Calculated properties

formula  symmetry  theory  ΔE_mix vs. Cmc21 Ge2N2O and Cmc21 Ge2N2S [meV/atom]
Ge4N4SO  Cm  LDA  4.136